Relaxed structures from a DFT study of interstitial C near the interface of Al2O3 on 4H-SiC(0001)

They can include metastable forms and reference structures, such as a clean host or a free molecule. Learned potentials proposed many of the starting structures, and made any amorphous part.

A periodic cell (Al50C76H4O81Si75, charge +2), relaxed in r2SCAN:
286
Lattice="11.0974 0 0 -0.4268 11.0892 0 0.2194 0.2714 24.2736" pbc="T T T"
C 8.161 0.791 0.113
C 10.308 3.069 0.206
C 7.299 3.739 0.204
C 4.267 4.431 0.165
C 6.469 6.649 0.213
C 0.42 8.202 0.19
C 8.657 8.911 0.247
C 5.574 9.623 0.162
C 0.038 0.087 0.278
C 5.16 1.511 0.305
C 3.415 7.507 0.269
C 2.574 10.471 0.266
C 2.199 2.328 0.362
C 1.276 5.226 0.361
C 9.441 5.972 0.412
Si 4.726 6.181 0.742
Si 6.471 0.259 0.784
Si 8.589 2.513 0.774
Si 5.594 3.264 0.826
Si 1.685 7.01 0.835
Si 6.874 8.395 0.769
Si 8.981 10.679 0.838
Si 0.442 1.835 0.863
Si 7.713 5.441 0.884
Si 3.913 9.206 0.87
Si 0.854 9.895 0.85
Si 3.477 1.066 0.965
Si 2.624 4.047 0.98
Si 10.685 4.727 1.021
Si 9.893 7.696 0.956
C 6.455 0.295 2.716
C 8.585 2.518 2.718
C 5.589 3.265 2.743
C 4.726 6.222 2.695
C 6.888 8.437 2.701
C 3.886 9.207 2.75
C 0.891 9.935 2.749
C 9.006 10.667 2.745
C 3.461 1.056 2.817
C 0.475 1.805 2.767
C 2.605 4.019 2.836
C 7.717 5.466 2.78
C 1.732 6.968 2.77
C 9.854 7.71 2.818
C 10.698 4.728 2.858
Si 5.172 7.946 3.334
Si 2.18 8.723 3.334
Si 1.742 0.566 3.394
Si 9.854 1.302 3.378
Si 6.879 2.025 3.351
Si 3.903 2.784 3.42
Si 0.896 3.509 3.438
Si 8.979 4.228 3.416
Si 6.006 4.989 3.373
Si 3.045 5.746 3.374
Si 0.013 6.467 3.388
Si 8.134 7.201 3.383
Si 10.28 9.443 3.389
Si 7.301 10.161 3.361
Si 4.335 10.911 3.395
C 2.185 8.748 5.237
C 1.747 0.571 5.292
C 9.859 1.303 5.289
C 6.871 2.03 5.271
C 3.892 2.779 5.314
C 0.901 3.514 5.325
C 8.999 4.244 5.315
C 6.007 4.994 5.285
C 3.026 5.75 5.303
C -0.009 6.463 5.277
C 8.131 7.21 5.285
C 5.162 7.947 5.26
C 10.284 9.442 5.291
C 7.297 10.161 5.272
C 4.318 10.903 5.296
Si 1.711 7.013 5.6
Si 6.452 0.306 5.905
Si 3.462 1.044 5.917
Si 0.465 1.789 5.925
Si 8.568 2.521 5.92
Si 5.606 3.267 5.917
Si 2.606 4.001 5.926
Si 10.712 4.732 5.93
Si 7.721 5.483 5.916
Si 4.752 6.235 5.911
Si 9.822 7.723 5.895
Si 6.862 8.445 5.905
Si 3.9 9.177 5.904
Si 0.885 9.951 5.898
Si 8.995 10.671 5.908
C 1.405 7.307 7.437
C 6.444 0.299 7.796
C 3.475 1.014 7.806
C 0.477 1.797 7.818
C 8.569 2.522 7.815
C 5.62 3.26 7.811
C 2.65 3.937 7.826
C 10.738 4.745 7.833
C 7.761 5.477 7.806
C 4.811 6.19 7.816
C 9.793 7.719 7.788
C 6.85 8.439 7.804
C 3.881 9.152 7.822
C 0.892 9.976 7.799
C 8.996 10.671 7.802
C 2.128 6.59 8.187
Si 11.122 0.094 8.446
Si 8.134 0.798 8.447
Si 5.182 1.535 8.436
Si 10.265 2.996 8.45
Si 8.527 8.961 8.448
Si 2.206 2.218 8.46
Si 7.315 3.773 8.471
Si 4.356 4.467 8.472
Si 9.445 5.987 8.467
Si 6.514 6.7 8.47
Si 0.261 8.383 8.483
Si 5.603 9.684 8.469
Si 2.612 10.403 8.473
Si 1.319 4.948 8.601
Si 3.743 7.471 8.6
C 8.122 0.786 10.339
C 5.177 1.548 10.305
C 10.269 2.986 10.33
C 9.462 6.001 10.33
C 0.479 8.166 10.316
C 8.572 8.943 10.321
C 10.727 11.12 10.327
C 2.204 2.268 10.366
C 7.318 3.797 10.388
C 4.33 4.486 10.366
C 1.323 5.166 10.441
C 6.476 6.704 10.351
C 3.504 7.45 10.437
C 5.594 9.665 10.372
C 2.614 10.412 10.367
Si 0.476 1.762 10.926
Si 8.55 2.503 10.921
Si 8.994 10.662 10.93
Si 6.414 0.306 10.997
Si 3.495 1.054 10.976
Si 5.621 3.254 10.965
Si 2.644 3.973 11.007
Si 10.662 4.715 10.992
Si 4.803 6.195 11.015
Si 1.755 6.922 10.985
Si 9.844 7.721 10.982
Si 6.877 8.429 11.016
Si 3.902 9.196 11.017
Si 0.912 9.889 10.971
Si 7.786 5.54 11.058
H 0.512 1.725 12.397
H 4.787 6.16 12.501
O 6.201 0.376 12.625
O 3.622 1.137 12.64
O 8.43 2.445 12.572
O 5.584 3.174 12.628
O 10.551 4.667 12.564
O 1.815 6.898 12.63
O 9.751 7.899 12.621
O 6.907 8.297 12.608
O 3.799 9.29 12.648
O 0.892 9.656 12.596
O 9.072 10.737 12.557
O 2.767 3.998 12.671
O 7.983 5.722 12.677
Al 4.276 10.862 13.531
Al 3.956 2.847 13.627
Al 8.103 7.434 13.584
Al 9.345 4.086 13.708
Al 1.985 8.483 13.721
Al 10.183 9.425 13.725
Al 9.58 1.033 13.782
Al 6.901 2.336 13.761
Al 2.565 5.404 13.992
O 10.336 2.612 14.139
O 10.533 11.125 14.39
O 7.972 1.017 14.615
O 5.111 1.864 14.637
O 7.724 3.758 14.602
O 8.696 8.916 14.623
O 2.709 10.162 14.61
O 2.874 7.077 14.735
O 2.082 1.758 14.832
O 3.936 4.369 14.761
O 0.458 8.717 14.788
Al 1.136 11.127 14.896
O 1.253 4.575 14.975
Al 0.71 2.833 15.067
O 9.752 5.223 15.069
O 5.182 10.417 15.141
O 7.615 6.822 15.246
Al 7.917 5.134 15.75
Al 6.697 11.167 15.791
Al 0.12 5.511 16.003
Al 3.841 9.609 16.078
Al 8.146 8.385 16.235
Al 4.755 1.387 16.289
Al 4.453 4.41 16.448
Al 2.847 7.169 16.503
O 10.973 2.395 16.626
Al 0.38 8.617 16.622
O 0.606 10.722 16.612
O 0.987 6.89 16.657
O 6.248 4.392 16.761
O 4.534 7.997 16.825
O 2.316 8.893 16.844
O 6.419 1.387 16.894
O 7.379 10.011 16.912
O 3.489 11.119 17.026
O 9.708 8.461 17.148
O 4.071 2.788 17.154
O 8.883 5.062 17.328
O 3.26 5.541 17.274
Al 0.244 0.972 17.598
O 0.341 4.707 17.647
Al 6.866 2.951 17.7
O 7.294 7.443 17.718
Al 10.04 3.571 17.751
Al 1.93 10.461 17.854
O 8.542 2.619 18.091
Al 5.631 7.775 18.207
O 1.868 1.121 18.381
Al 1.874 5.186 18.415
Al 8.646 6.479 18.367
O 9.67 11.205 18.55
Al 3.293 2.141 18.602
O 0.582 9.079 18.604
Al 7.118 10.308 18.691
O 5.54 9.48 18.885
Al 9.897 9.088 18.971
O 10.661 2.579 19.204
O 2.388 3.579 19.211
Al 9.153 1.449 19.397
O 6.169 3.458 19.353
O 9.826 7.247 19.421
O 2.692 10.01 19.351
O 4.61 1.191 19.473
O 5.357 6.454 19.508
O 7.37 0.811 19.554
O 8.185 9.297 19.613
O 1.689 6.453 19.678
Al 4.307 10.472 19.665
O 8.134 5.512 19.772
Al 1.782 8.426 19.82
Al 6.474 5.114 19.939
Al 1.022 2.84 20.104
Al 5.932 2.042 20.447
O 3.385 8.137 20.594
Al 9.433 6.291 20.92
O 1.524 1.369 21.033
Al 4.422 6.891 21.044
O 10.208 9.696 20.953
O 9.622 1.166 21.194
O 0.668 4.185 21.169
Al 1.501 5.819 21.416
Al 8.513 9.185 21.401
O 4.512 10.338 21.43
Al 11.161 0.265 21.474
O 1.368 9.096 21.508
O 4.428 2.561 21.596
O 3.416 5.477 21.596
O 11.021 6.846 21.735
O 8.284 7.398 21.718
O 7.206 2.339 21.79
O 6.436 5.144 21.78
O 5.722 7.882 21.848
O 9.244 4.69 22.014
Al 3.027 9.336 22.021
O 7.27 10.364 21.961
Al 2.992 1.445 22.109
Al 8.263 0.945 22.367
Al 7.653 3.957 22.507
Al -0.014 8.533 22.497
Al 5.754 9.603 22.466
Al 3.941 4.068 22.596
Al 6.878 6.785 22.555
Al 10.838 4.192 22.712
O 2.752 10.966 23.024
O 0.38 0.373 23.132
O 3.507 8.047 23.118
O 9.36 9.162 23.113
O 2.605 2.819 23.166
O 1.222 5.247 23.21
H 5.355 1.776 23.484
H 9.71 6.288 23.597

A periodic cell (Al50C76H4O81Si75, charge +2), relaxed in r2SCAN:
286
Lattice="11.0974 0 0 -0.4268 11.0892 0 0.2194 0.2714 24.2736" pbc="T T T"
C 8.148 0.803 0.107
C 10.298 3.081 0.204
C 7.285 3.75 0.208
C 4.253 4.446 0.193
C 6.443 6.656 0.236
C 0.402 8.217 0.218
C 8.636 8.926 0.24
C 5.563 9.637 0.157
C 0.021 0.108 0.269
C 5.147 1.525 0.314
C 3.396 7.526 0.333
C 2.562 10.489 0.269
C 2.19 2.349 0.388
C 1.263 5.245 0.415
C 9.424 5.981 0.415
Si 6.461 0.274 0.785
Si 8.576 2.522 0.774
Si 5.585 3.274 0.841
Si 4.705 6.186 0.781
Si 6.853 8.407 0.775
Si 0.835 9.928 0.839
Si 8.965 10.694 0.834
Si 0.43 1.852 0.871
Si 7.695 5.448 0.895
Si 1.655 7.04 0.871
Si 9.858 7.712 0.945
Si 3.912 9.233 0.875
Si 3.467 1.082 0.979
Si 2.62 4.068 1.02
Si 10.661 4.727 1.025
C 6.45 0.304 2.716
C 8.573 2.52 2.718
C 6.861 8.447 2.706
C 3.9 9.232 2.746
C 0.86 9.979 2.721
C 8.99 10.68 2.74
C 3.452 1.066 2.828
C 0.463 1.827 2.773
C 5.582 3.269 2.758
C 7.703 5.471 2.789
C 4.698 6.225 2.753
C 9.805 7.735 2.793
C 2.599 4.045 2.892
C 10.674 4.712 2.855
C 1.688 7.014 3.002
Si 2.194 8.867 3.311
Si 1.726 0.597 3.407
Si 9.844 1.31 3.388
Si 6.876 2.025 3.365
Si 3.904 2.783 3.447
Si 8.956 4.219 3.431
Si 6.003 4.985 3.401
Si -0.134 6.443 3.37
Si 8.098 7.212 3.395
Si 5.159 7.951 3.367
Si 10.258 9.461 3.386
Si 7.288 10.167 3.37
Si 4.34 10.931 3.412
Si 0.888 3.517 3.471
Si 3.047 5.745 3.498
Si 1.405 7.312 5.107
C -0.175 6.474 5.223
C 2.167 8.925 5.173
C 1.737 0.609 5.298
C 9.862 1.301 5.292
C 6.885 2.012 5.278
C 3.921 2.734 5.328
C 0.92 3.53 5.349
C 9.009 4.228 5.321
C 6.042 4.96 5.298
C 8.089 7.21 5.29
C 5.136 7.918 5.283
C 10.274 9.446 5.282
C 7.292 10.15 5.275
C 4.33 10.889 5.302
C 3.104 5.652 5.547
Si 6.459 0.292 5.925
Si 3.471 1.015 5.939
Si 8.576 2.507 5.939
Si 5.629 3.236 5.943
Si 7.742 5.469 5.938
Si 9.762 7.738 5.921
Si 6.845 8.439 5.93
Si 3.892 9.172 5.928
Si 0.861 10.007 5.921
Si 8.991 10.667 5.917
Si 0.462 1.799 5.951
Si 2.644 3.877 6.026
Si 10.711 4.732 5.957
Si 4.863 6.193 6.009
C 2.239 6.492 6.386
C 6.461 0.265 7.806
C 3.485 0.993 7.817
C 0.497 1.747 7.83
C 8.592 2.494 7.824
C 5.64 3.231 7.824
C 10.76 4.719 7.833
C 7.773 5.456 7.816
C 1.912 6.778 7.769
C 9.882 7.675 7.78
C 6.889 8.408 7.815
C 3.895 9.119 7.817
C 0.931 9.873 7.786
C 9.019 10.636 7.798
C 2.658 3.91 7.878
C 4.827 6.173 7.866
Si 5.197 1.501 8.448
Si 0.519 8.121 8.373
Si 8.599 8.914 8.447
Si 10.732 11.098 8.443
Si 8.156 0.763 8.455
Si 2.214 2.198 8.493
Si 10.301 2.969 8.458
Si 7.339 3.747 8.481
Si 4.373 4.44 8.49
Si 1.377 5.097 8.521
Si 9.471 5.956 8.457
Si 6.523 6.678 8.499
Si 3.58 7.395 8.51
Si 5.618 9.633 8.474
Si 2.632 10.368 8.462
C 8.141 0.749 10.343
C 5.197 1.515 10.313
C 10.294 2.952 10.332
C 9.486 5.966 10.319
C 0.53 8.103 10.278
C 8.602 8.906 10.315
C 10.751 11.074 10.317
C 2.219 2.229 10.387
C 7.344 3.766 10.39
C 4.355 4.449 10.371
C 1.358 5.154 10.388
C 6.503 6.669 10.372
C 3.494 7.401 10.376
C 5.609 9.618 10.371
C 2.636 10.379 10.356
Si 0.492 1.716 10.927
Si 8.574 2.469 10.921
Si 0.934 9.828 10.932
Si 9.019 10.624 10.922
Si 6.428 0.259 10.997
Si 3.513 1.018 10.985
Si 5.646 3.225 10.961
Si 2.653 3.952 10.987
Si 10.711 4.69 10.966
Si 4.804 6.177 10.988
Si 1.781 6.877 10.975
Si 9.892 7.688 10.951
Si 6.906 8.394 11.016
Si 3.905 9.133 10.981
Si 7.821 5.506 11.061
H 0.506 1.668 12.399
O 10.61 4.648 12.544
H 4.765 6.165 12.476
O 6.201 0.299 12.619
O 8.45 2.415 12.574
O 5.619 3.158 12.624
O 1.851 6.84 12.629
O 9.788 7.874 12.598
O 6.946 8.267 12.61
O 3.78 9.22 12.624
O 0.903 9.61 12.565
O 9.093 10.714 12.55
O 3.651 1.105 12.653
O 2.784 3.977 12.656
O 8.048 5.672 12.685
Al 4.276 10.792 13.497
Al 4 2.858 13.611
Al 8.154 7.415 13.573
Al 9.373 4.113 13.683
Al 2.014 8.459 13.689
Al 10.213 9.418 13.69
Al 9.593 1.037 13.762
Al 6.926 2.355 13.784
Al 2.571 5.408 13.954
O 10.346 2.619 14.143
O 10.55 11.122 14.373
O 7.985 1.014 14.614
O 7.757 3.762 14.607
O 8.741 8.895 14.612
O 2.726 10.143 14.594
O 5.159 1.92 14.656
O 3.948 4.38 14.744
O 2.889 7.075 14.732
O 0.484 8.713 14.769
O 2.091 1.736 14.857
Al 1.15 11.108 14.88
O 1.274 4.567 14.968
Al 0.726 2.824 15.062
O 9.773 5.244 15.058
O 5.177 10.425 15.133
O 7.631 6.822 15.241
Al 7.94 5.138 15.741
Al 6.696 11.168 15.779
Al 0.145 5.509 15.986
Al 3.841 9.61 16.069
Al 8.165 8.382 16.216
Al 4.756 1.386 16.276
Al 4.457 4.405 16.431
Al 2.858 7.165 16.493
O 10.986 2.392 16.636
Al 0.391 8.615 16.596
O 0.612 10.695 16.601
O 0.998 6.888 16.656
O 6.25 4.389 16.757
O 4.544 8.004 16.82
O 2.322 8.887 16.843
O 6.417 1.37 16.905
O 7.383 10.007 16.899
O 3.489 11.118 17.024
O 9.721 8.462 17.146
O 4.07 2.786 17.153
O 8.89 5.062 17.325
O 3.27 5.542 17.274
Al 0.254 0.946 17.564
O 0.347 4.709 17.636
Al 6.865 2.948 17.686
Al 10.046 3.573 17.747
O 7.306 7.445 17.715
Al 1.936 10.445 17.852
O 8.543 2.616 18.072
Al 5.645 7.785 18.192
O 1.862 1.102 18.381
Al 1.876 5.192 18.402
Al 8.655 6.478 18.36
O 9.678 11.226 18.549
Al 3.279 2.137 18.59
O 0.585 9.088 18.617
Al 7.121 10.322 18.675
O 5.55 9.482 18.893
Al 9.901 9.085 18.957
O 10.633 2.634 19.242
O 2.379 3.579 19.206
O 2.715 9.978 19.341
Al 9.157 1.468 19.39
O 6.172 3.463 19.351
O 9.822 7.254 19.427
O 4.597 1.196 19.487
O 5.363 6.466 19.506
O 7.368 0.82 19.557
O 8.19 9.313 19.602
O 1.689 6.452 19.68
Al 4.314 10.48 19.666
O 8.136 5.518 19.773
Al 1.778 8.431 19.83
Al 6.477 5.118 19.93
Al 1.013 2.863 20.113
Al 5.93 2.051 20.441
O 3.348 8.113 20.656
Al 9.421 6.303 20.922
O 1.521 1.387 21.036
Al 4.425 6.879 21.028
O 10.203 9.697 20.962
O 9.617 1.165 21.189
O 0.695 4.201 21.206
Al 1.514 5.839 21.424
Al 8.505 9.194 21.388
O 4.5 10.325 21.436
Al 11.16 0.273 21.463
O 1.358 9.135 21.523
O 4.424 2.574 21.611
O 3.419 5.477 21.607
O 11.018 6.858 21.741
O 8.261 7.408 21.723
O 7.202 2.349 21.791
O 6.429 5.153 21.78
O 5.683 7.88 21.883
O 9.243 4.705 22.021
Al 3.019 9.331 22.048
O 7.265 10.369 21.958
Al 2.984 1.465 22.115
Al 8.258 0.953 22.357
Al 7.648 3.967 22.506
Al -0.028 8.549 22.487
Al 5.753 9.613 22.464
Al 3.939 4.077 22.614
Al 6.858 6.79 22.569
Al 10.839 4.221 22.722
O 2.754 10.984 23.032
O 0.363 0.406 23.124
O 9.351 9.172 23.111
O 2.604 2.836 23.192
O 3.43 8.039 23.186
O 1.223 5.295 23.253
H 5.34 1.794 23.493
H 9.687 6.286 23.6

A periodic cell (Al50C76H4O81Si75, charge +2), relaxed in r2SCAN:
286
Lattice="11.0974 0 0 -0.4268 11.0892 0 0.2194 0.2714 24.2736" pbc="T T T"
C 8.161 0.788 0.111
C 10.307 3.07 0.211
C 7.298 3.736 0.202
C 4.265 4.428 0.159
C 6.468 6.646 0.208
C 0.416 8.203 0.186
C 8.66 8.907 0.241
C 5.569 9.62 0.161
C 0.038 0.083 0.282
C 5.157 1.507 0.301
C 3.41 7.505 0.26
C 2.568 10.469 0.261
C 2.195 2.325 0.353
C 1.273 5.226 0.356
C 9.443 5.971 0.415
Si 4.722 6.178 0.729
Si 6.47 0.257 0.78
Si 8.589 2.51 0.773
Si 5.592 3.259 0.816
Si 1.678 7.011 0.829
Si 6.878 8.394 0.755
Si 8.981 10.675 0.838
Si 0.44 1.832 0.864
Si 7.715 5.439 0.878
Si 3.901 9.206 0.865
Si 0.853 9.89 0.86
Si 3.472 1.064 0.959
Si 2.618 4.041 0.968
Si 10.686 4.729 1.032
Si 9.895 7.693 0.963
C 6.453 0.29 2.713
C 8.582 2.514 2.718
C 5.585 3.258 2.736
C 4.714 6.223 2.696
C 1.719 6.967 2.747
C 6.897 8.437 2.684
C 3.865 9.21 2.746
C 9.005 10.662 2.746
C 3.452 1.055 2.81
C 0.473 1.797 2.768
C 2.596 4.008 2.819
C 7.718 5.463 2.776
C 9.859 7.701 2.826
C 0.893 9.92 2.762
C 10.699 4.732 2.872
Si 6.878 2.019 3.348
Si 6.011 4.978 3.345
Si 2.996 5.746 3.338
Si 5.175 7.974 3.278
Si 1.737 0.552 3.398
Si 9.852 1.296 3.379
Si 3.894 2.782 3.409
Si 0.89 3.501 3.442
Si 8.98 4.223 3.416
Si 0.031 6.471 3.435
Si 8.142 7.198 3.381
Si 2.164 8.689 3.379
Si 10.28 9.435 3.399
Si 7.301 10.158 3.357
Si 4.326 10.914 3.385
C 2.973 5.728 5.246
C 5.168 8.001 5.199
C 1.743 0.551 5.297
C 9.854 1.295 5.289
C 6.867 2.026 5.271
C 3.886 2.776 5.304
C 0.9 3.503 5.33
C 8.988 4.237 5.315
C 5.995 4.998 5.282
C 0.025 6.466 5.32
C 8.137 7.203 5.287
C 2.169 8.685 5.288
C 10.28 9.432 5.296
C 7.295 10.152 5.274
C 4.31 10.917 5.282
Si 4.691 6.272 5.584
Si 6.447 0.295 5.903
Si 3.45 1.048 5.912
Si 0.463 1.775 5.926
Si 8.567 2.513 5.923
Si 5.592 3.252 5.906
Si 2.609 3.997 5.921
Si 10.707 4.733 5.935
Si 7.723 5.484 5.911
Si 1.717 6.972 5.909
Si 9.844 7.708 5.913
Si 6.872 8.433 5.899
Si 3.87 9.206 5.885
Si 0.887 9.918 5.917
Si 8.999 10.659 5.908
C 4.384 6.581 7.428
C 6.45 0.259 7.797
C 3.454 1.059 7.804
C 0.47 1.771 7.815
C 8.573 2.502 7.819
C 5.638 3.192 7.809
C 2.631 4.004 7.828
C 10.738 4.72 7.824
C 7.79 5.445 7.809
C 1.685 6.956 7.81
C 9.835 7.701 7.8
C 6.853 8.404 7.812
C 3.866 9.244 7.799
C 0.89 9.907 7.809
C 8.996 10.653 7.799
C 5.106 5.848 8.163
Si 8.138 0.776 8.449
Si 5.183 1.474 8.439
Si 10.281 2.99 8.447
Si 8.574 8.944 8.45
Si 10.707 11.132 8.44
Si 2.166 2.264 8.456
Si 7.329 3.739 8.486
Si 1.332 5.216 8.482
Si 9.488 5.969 8.456
Si 3.246 7.655 8.487
Si 0.416 8.197 8.456
Si 5.59 9.648 8.48
Si 2.574 10.456 8.457
Si 4.312 4.205 8.587
Si 6.724 6.721 8.596
C 8.112 0.772 10.342
C 5.17 1.532 10.309
C 10.264 2.98 10.326
C 9.455 5.993 10.326
C 3.441 7.445 10.327
C 0.469 8.158 10.342
C 8.565 8.935 10.328
C 10.718 11.11 10.321
C 2.186 2.27 10.364
C 7.308 3.784 10.401
C 4.311 4.44 10.422
C 1.328 5.198 10.377
C 6.491 6.701 10.422
C 5.58 9.639 10.377
C 2.598 10.416 10.353
Si 0.462 1.751 10.918
Si 8.551 2.488 10.924
Si 8.994 10.656 10.932
Si 6.402 0.281 10.999
Si 3.477 1.049 10.972
Si 5.624 3.223 11.011
Si 2.584 3.978 11.013
Si 10.687 4.716 10.96
Si 4.749 6.214 10.956
Si 1.728 6.915 10.987
Si 9.851 7.718 10.983
Si 3.87 9.174 10.983
Si 0.895 9.877 10.963
Si 7.809 5.509 11.091
Si 6.88 8.445 11.051
H 0.499 1.711 12.389
H 4.688 6.234 12.441
O 10.586 4.673 12.538
O 6.178 0.319 12.618
O 3.607 1.117 12.634
O 8.422 2.436 12.574
O 1.838 6.881 12.633
O 9.749 7.899 12.627
O 6.917 8.292 12.639
O 3.752 9.246 12.623
O 0.886 9.669 12.597
O 9.075 10.742 12.56
O 5.577 3.151 12.659
O 2.717 3.991 12.676
O 8.03 5.686 12.706
Al 4.264 10.829 13.523
Al 8.138 7.45 13.603
Al 3.857 2.795 13.676
Al 9.35 4.142 13.686
Al 2.004 8.491 13.704
Al 10.202 9.451 13.719
Al 9.576 1.064 13.769
Al 6.895 2.369 13.79
Al 2.556 5.423 13.977
O 10.328 2.648 14.131
O 10.548 11.165 14.378
O 7.965 1.031 14.61
O 5.091 1.855 14.649
O 7.736 3.777 14.61
O 8.721 8.934 14.631
O 2.725 10.184 14.601
O 2.884 7.093 14.735
O 2.114 1.81 14.773
O 3.913 4.366 14.759
O 0.474 8.737 14.783
Al 1.154 11.157 14.874
Al 0.709 2.862 15.044
O 1.247 4.6 14.973
O 9.756 5.268 15.056
O 5.195 10.394 15.131
O 7.62 6.842 15.251
Al 7.922 5.154 15.751
Al 6.696 11.166 15.779
Al 0.12 5.533 16.003
Al 3.854 9.612 16.079
Al 8.156 8.402 16.239
Al 4.765 1.396 16.306
Al 4.45 4.419 16.439
Al 2.851 7.178 16.502
O 10.996 2.409 16.612
Al 0.39 8.632 16.614
O 0.631 10.756 16.595
O 0.992 6.906 16.658
O 6.247 4.402 16.756
O 4.538 8 16.832
O 2.324 8.907 16.837
O 6.431 1.392 16.891
O 7.384 10.021 16.909
O 3.504 11.122 17.027
O 9.718 8.476 17.147
O 4.075 2.799 17.16
O 8.892 5.072 17.321
O 3.261 5.55 17.274
Al 0.258 0.991 17.596
O 0.343 4.722 17.645
Al 6.875 2.962 17.694
Al 10.051 3.579 17.741
O 7.303 7.454 17.721
Al 1.94 10.474 17.849
O 8.553 2.627 18.081
Al 5.638 7.781 18.21
O 1.881 1.134 18.382
Al 1.878 5.197 18.414
Al 8.655 6.487 18.366
O 9.683 11.213 18.541
Al 3.301 2.156 18.611
O 0.589 9.097 18.593
Al 7.121 10.317 18.687
O 5.546 9.487 18.885
Al 9.905 9.103 18.966
O 10.673 2.579 19.189
O 2.391 3.592 19.216
O 6.179 3.463 19.349
Al 9.163 1.454 19.388
O 9.832 7.258 19.42
O 2.694 10.023 19.351
O 7.379 0.821 19.549
O 4.62 1.197 19.47
O 5.363 6.458 19.508
O 8.192 9.31 19.608
O 1.689 6.462 19.678
Al 4.311 10.477 19.664
O 8.142 5.516 19.767
Al 1.786 8.434 19.814
Al 6.481 5.12 19.936
Al 1.025 2.846 20.103
Al 5.942 2.046 20.441
O 3.393 8.147 20.582
Al 9.436 6.297 20.918
O 1.524 1.373 21.032
Al 4.422 6.896 21.041
O 10.212 9.706 20.95
O 9.627 1.176 21.189
O 0.661 4.19 21.166
Al 1.496 5.824 21.415
Al 8.517 9.191 21.396
O 4.514 10.345 21.43
Al 11.163 0.272 21.476
O 1.37 9.091 21.503
O 4.429 2.564 21.59
O 3.413 5.482 21.593
O 11.019 6.849 21.736
O 8.283 7.404 21.711
O 7.208 2.341 21.788
O 6.439 5.147 21.776
O 5.723 7.885 21.846
O 9.243 4.695 22.015
Al 3.028 9.338 22.015
O 7.272 10.368 21.958
Al 2.995 1.444 22.104
Al 8.267 0.948 22.364
Al 7.654 3.96 22.505
Al 6.88 6.788 22.548
Al -0.012 8.537 22.498
Al 5.756 9.607 22.464
Al 3.938 4.069 22.588
Al 10.835 4.194 22.714
O 2.745 10.965 23.019
O 0.379 0.367 23.134
O 3.507 8.046 23.109
O 9.362 9.162 23.109
O 2.601 2.819 23.156
O 1.218 5.245 23.206
H 5.353 1.771 23.48
H 9.718 6.288 23.601
